Calculated properties

Within HSE06 hybrid DFT, Mo2Al (space group #69) is found to have a calculated E_gap of 0.00 eV.
Within HSE06 hybrid DFT, In2GaAlAs4 (space group #121) is found to have a calculated E_gap of 1.08 eV.